DFT results

Cd4MgS5 [I-4m2] by SevenNet-l3i5 (machine-learned potential) => volume 25.5 Å³/atom